DFT results

Within r2SCAN, rhombohedral AgIn(SO4)2 [R-3] is found to have a formation energy of -1.41 eV per atom.
tetragonal Y4RuZn3 [P4/mmm] was studied in r2SCAN, where its formation energy equals -0.39 eV per atom.